| Compound | Symmetry | System | Theory | E_vac − E_VBM [eV] |
|---|---|---|---|---|
| InPS4 | I-4 | (112) surface, ending in S over 2 S, from the bulk band edges | hybrid DFT (HSE06) | 7.74 |
| BaSF | C2/m, #12 | (11-2) facet, F termination above BaS, from the bulk band edges | hybrid DFT (HSE06) | 4.83 |
| Ca3Al3TaSi2O14 | P321 | (10-10) surface, ending in O over Ca, from the bulk band edges | hybrid DFT (HSE06) | 8.65 |
| TiFeRhAl | F-43m | (100) surface, ending in half a plane of FeRh over TiAl, from the bulk band edges | hybrid DFT (HSE06) | 3.76 |